First-principles data

1. BiY4Te3 in Pm-3m: r2SCAN+rVV10 density 6.68 g/cm³, energy above competing phases 16 meV/atom, cohesive energy 4.89 eV/atom, states at Fermi level 0.51 per eV per atom
2. Sc2Se2S in C2/m: r2SCAN meta-GGA density 4.01 g/cm³, energy above competing phases 8 meV/atom, cohesive energy 5.25 eV/atom